Calculated properties

YZnAsO in R-3m
functional: r2SCAN
heat of formation: -2.03 eV atom⁻¹

Ba4Pt3Au in P-3m1
functional: r2SCAN
net magnetic moment μ: 0.00 μ_B/atom

Pb2UO5 in P2/m
functional: r2SCAN
heat of formation: -2.24 eV atom⁻¹

Co4SiP in Pmn21
functional: r2SCAN
V/N: 10.8 Å³/atom